1. BiSrSe2F, substitutional silicon impurity at the bismuth site in a sheet, 1 of 4 replaced: HSE06 (remark: doubtful) net magnetic moment of the simulation cell (spin only) 0.500 Bohr magnetons, largest atomic spin magnetic moment 0.126 Bohr magnetons, calculated largest gap near EF 0.200 eV
2. cubic RhNaK2F6(110) surface (Fm-3m), 8.9 Å slab: PBEsol calculated energy band gap 1.52 eV
3. orthorhombic CoB (Cmcm): PBEsol Debye temperature from elastic wave velocities 767.8 K [lab value: CoB (Pnma): Debye temperature 696 K (calorimetric, low-temperature specific heat)]
4. tetragonal Fe2YGe2(100) surface (I4/mmm), 5.9 Å slab: optB88-vdW electronic DOS in a window of about ±0.2 eV centered on the Fermi energy 0.780 states/eV per atom, near-EF spin polarization -16.07 %, largest atomic spin magnetic moment 1.868 Bohr magnetons
5. AgTeSe4 (P2/c), (010) surface, 7.9 Å film: HSE06 E_vac − EF 5.88 eV
6. rhombohedral LuYO3(0001) surface (R-3), 19.8 Å slab: HISS VBM depth below vacuum 4.82 eV
7. Ti2Pt3Pd3 (P63/mmc), neutral Pd-on-Ti antisite (site 1 of 2), 48-atom cell: r2SCAN electronic DOS in a window of about ±0.4 eV centered on the Fermi energy 0.481 states/eV per atom
8. rhombohedral MnSrF6 (R-3m): r2SCAN+rVV10 magnetic moment 0.38 μ_B/atom
9. Nb2GaC MAX phase (P63/mmc), Al substituting for Ga, 1 in 8: r2SCAN substitution energy 0.08 eV
10. monoclinic Ge3AsP2 (C2/m), nanosheet, 1L: rVV10 enthalpy of formation 0.07 eV atom⁻¹
11. ZnPdYb, (001) slab, ~8 Å thick, outermost Yb replaced by La: HSE06 electronic DOS in a window of about ±0.2 eV centered on the Fermi energy 0.484 states/eV per atom
12. TlCaTeI, substitutional bromine impurity at the iodine site in a sheet, 1 of 9 replaced: r2SCAN+D3(BJ) (remark: doubtful) conduction band minimum below the vacuum level 3.47 eV
13. orthorhombic InScYN3 (Pmmn), substitutional tin impurity at the indium site, 1 of 8 replaced: HSE06 (remark: doubtful: it includes the strain energy of another functional's geometry) substitution energy 1.36 eV
14. tetragonal InPd6Ti (P4/mmm), substitutional vanadium impurity at the titanium site, 1 of 4 replaced: r2SCAN+rVV10 electronic DOS in a window of about ±0.4 eV centered on the Fermi energy 0.456 states/eV per atom
15. monoclinic Pd2CrO6 (C2/m), nanosheet, 2-layer: HISS largest atomic spin magnetic moment 1.836 Bohr magnetons
16. La2RhGa (P21/m): PET-OMAD-S (machine-learned potential) enthalpy of formation -0.69 eV atom⁻¹